{"formula": "RbBe₂CN₃", "sg": "#63", "xc": "r²SCAN+rVV10", "shear modulus G [GPa]": 38, "Young's modulus E [GPa]": 98}
{"formula": "LiSc(SO₄)₂", "sg": "#84", "xc": "r2SCAN meta-GGA", "crystal density [g/cm^3]": 2.39, "cohesive energy [eV atom⁻¹]": 5.01}